Within DFT-PBE, orthorhombic gold iron selenide AuFeSe2 (space group Amm2) is found to have a near-Fermi-level density of states (DOS, window half-width ≈ 0.4 eV) of 0.590 states/eV per atom, a spin polarization near the Fermi level of -55.95 % and a highest spin magnetic moment among all atomic sites of 3.265 Bohr magnetons.

Within DFT-PBEsol, rhombohedral lithium strontium iridium oxide LiSr3IrO6 (space group R-3c) (+1% biaxial strain in the (0001) plane) is found to have a near-Fermi-level density of states (DOS, window half-width ≈ 0.4 eV) of 0.401 states/eV per atom, a spin polarization near the Fermi level of -48.06 %, a highest spin magnetic moment among all atomic sites of 1.072 Bohr magnetons, an energy relative to the unstrained structure of 1.708 meV/atom and an average of the two in-plane principal stresses (tension taken as positive) of 2.276 GPa.

orthorhombic intermetallic Ru5Rh (space group Pmm2) was studied in r²SCAN+SOC, where its near-Fermi-level density of states (DOS, window half-width ≈ 0.4 eV) equals 0.881 states/eV per atom.

Within DFT-PBE, B2 ScMg (started as CsCl type) is found to have a near-Fermi-level density of states (DOS, window half-width ≈ 0.4 eV) of 1.083 states/eV per atom and an energy relative to the CuPt-type phase of -49.89 meV/atom.

monoclinic Si3C2Ge (space group Cm) was studied in DFT-r2SCAN, where its near-Fermi-level density of states (DOS, window half-width ≈ 0.4 eV) equals 0.143 states/eV per atom.

Within PW91, tetragonal intermetallic LaMn4Zn8 (space group I4/mmm) (on the lattice of LaMn4Al8) is found to have a near-Fermi-level density of states (DOS, window half-width ≈ 0.4 eV) of 0.866 states/eV per atom, a spin polarization near the Fermi level of -38.08 % and a highest spin magnetic moment among all atomic sites of 2.748 Bohr magnetons.

Within DFT (LDA), orthorhombic intermetallic Mn2FeCoNi12 (space group Pmmm) is found to have a near-Fermi-level density of states (DOS, window half-width ≈ 0.4 eV) of 1.124 states/eV per atom, a spin polarization near the Fermi level of -29.57 % and a highest spin magnetic moment among all atomic sites of 3.032 Bohr magnetons.

TaSn4S10 (space group P-3m1) (-0.8% uniaxial strain along [1-100]) was studied in DFT (LDA), where its near-Fermi-level density of states (DOS, window half-width ≈ 0.4 eV) equals 0.169 states/eV per atom.

orthorhombic titanium niobium vanadium oxide Ti2NbVO8 (space group Pmmm) (+1% biaxial strain in the (100) plane) was studied in DFT-PBE, where its near-Fermi-level density of states (DOS, window half-width ≈ 0.4 eV) equals 0.398 states/eV per atom, its spin polarization near the Fermi level equals 62.82 % and its highest spin magnetic moment among all atomic sites equals 1.270 Bohr magnetons.

Within GFN1-xTB (tight binding), orthorhombic niobium tungsten molybdenum sulfide NbWMo2S8 (space group Imm2) (-1.5% biaxial strain in the (010) plane) is found to have a near-Fermi-level density of states (DOS, window half-width ≈ 0.4 eV) of 0.299 states/eV per atom.

cubic Si3P4 (space group I-43d) was studied in DFT-PBEsol, where its near-Fermi-level density of states (DOS, window half-width ≈ 0.4 eV) equals 0.299 states/eV per atom.

tetragonal strontium palladium oxide SrPdO2 (space group P4/mmm) was studied in AM05 (remark: doubtful), where its near-Fermi-level density of states (DOS, window half-width ≈ 0.4 eV) equals 0.504 states/eV per atom.

Within DFT-r2SCAN, orthorhombic intermetallic W6Ir5Pt (space group Pmm2) is found to have a near-Fermi-level density of states (DOS, window half-width ≈ 0.4 eV) of 0.546 states/eV per atom.

Within r²SCAN+rVV10, orthorhombic tungsten tin telluride WSnTe4 (space group Pmn2_1) is found to have a near-Fermi-level density of states (DOS, window half-width ≈ 0.4 eV) of 0.492 states/eV per atom.

Within DFT-r2SCAN, Co6Nb7 μ phase (-0.75% biaxial strain in the (0001) plane) is found to have a near-Fermi-level density of states (DOS, window half-width ≈ 0.4 eV) of 1.030 states/eV per atom.

orthorhombic intermetallic Li7Pb2 (space group Cmmm) was studied in AM05, where its near-Fermi-level density of states (DOS, window half-width ≈ 0.4 eV) equals 0.203 states/eV per atom.